Calculated properties

| Formula | Symmetry | System | Method | Remark | Result |
|---|---|---|---|---|---|
| Nb4WMo3 | P4/mmm | Mn substituting for Mo (site 1 of 2), 1 in 12 | PBEsol | - | DOS within ~0.4 eV of EF 0.670 states/eV per atom |
| CaYIr | - | (110) film, about 7 Å thick | PBEsol | doubtful: the gap is so narrow that the bands may be crossed or inverted | calculated minimum direct energy gap 0.112 eV |